DFT results

MoN8Ti7 [Fm-3m] / r2SCAN meta-GGA / net magnetic moment μ 0.00 μ_B/atom
Ni3InGeS2 [R-3m], (0001) surface, sites: 2 / RPA, on RPBE's structures / CO adsorption energy E_ads calculated within the random-phase approximation (RPA) -0.17 eV
IrRhTa2Te4 [P-1] / r²SCAN+rVV10 / net magnetic moment μ 0.00 μ_B/atom
Ge4Mn7 [P63/mmc] / r2SCAN meta-GGA (remark: the magnetic order is undecided) / net magnetic moment μ 0.81 μ_B/atom
KCuNpS3 [Cmcm] / HSE06 hybrid DFT / theoretical Eg^dir 1.99 eV / theoretical band gap including spin-orbit coupling 1.87 eV / crystallographic density Dx 5.01 g/cc / energy relative to competing phases -65 meV per atom
Tl3ScIn2Se6 [P-3m1] / HSE06 hybrid DFT / theoretical bandgap 0.75 eV
Fe2NiSb2 [C2/m] / r2SCAN meta-GGA / B0 94 GPa
PON (phosphorus oxynitride) [I212121] / r2SCAN meta-GGA / optical dielectric constant calculated with r2SCAN 3.08